1. H interstitial solute at the Sigma 5 (310) symmetric tilt grain boundary with tilt axis [001] in CsCl-type NiAl, area per solute atom of 0.78 nm²: PBEsol (remark: not checked against measurements) segregation energy from an interstitial site in bulk NiAl (negative if bound) (most stable site) -0.75 eV